First-principles data

compound & system & method & remark & infrared band strength per cell for out-of-plane polarisation [km/mol] \\
\hline
hydroxylated m-HfO$_2$(001) (7.6 μ-OH per nm²) & band of the antisymmetric Mo-O stretch of O bonded to two Hf and Mo (mixed with the skeletal bend at Hf bonded to seven O; skeletal bend at Mo bonded to five O; the higher in wavenumber of 2 such; one mode per cell) at the reacting site after the step O-H* + O-MoO2Cl* → (O)2MoO2* + HCl (earlier: MoO2Cl2 binds at O-H and loses Cl as HCl), computational cell 1.1 nm² in area & rev-vdW-DF2 & not checked against measurements; the product may have lower forms; less sure, as it couples to atoms that were held & 10 \\